Simulation summary

Crystal & Space group & Case & Theory & Result \\
\hline
Fe2P2O7 & C2/m & element: Fe & r2SCAN+U+V (U and V by linear response) & largest atomic magnetic moment from r²SCAN+U+V 3.51 μ_B \\
cesium hexachloroniobate(V) & R3̄m & - & r2SCAN+rVV10 & total magnetic moment per atom 0.00 μ_B/atom \\
Ba₂ZnAs₂ & Ibam & - & HSEsol & ΔH_f -1.13 eV/atom \\
YMnRuO₆ & P3̄1c & - & r²SCAN & total magnetic moment per atom 0.00 μ_B/atom \\
GaSeBr & Pnma & gap: HSE06, wavelength: 589, thickness: 500 & r2SCAN+rVV10 with independent particles and HSE06's gap, where absorption reaches 1 per μm & E(α = 1 μm⁻¹) 3.26 eV \\
CsYHfO₄ & P1̄ & - & HSE & calculated bandgap energy 5.38 eV \\
Li₃Y₂AsP₂ & R3̄m & - & HSE & calculated bandgap energy 0.10 eV \\
Na₇Ca₄Bi₅ & I4̄ & - & r²SCAN & ΔH_f -0.75 eV/atom \\